{"formula": "In4BSb5", "sg": "Imm2", "case": "(001)-plane biaxial strain: +0.5%", "xc": "DFT-PBEsol", "density of electronic states g(E) within roughly 0.2 eV on either side of the Fermi level [states/eV per atom]": 0.064, "elastic strain energy [meV atom⁻¹]": 0.312, "average in-plane stress (tensile positive) [GPa]": 0.338}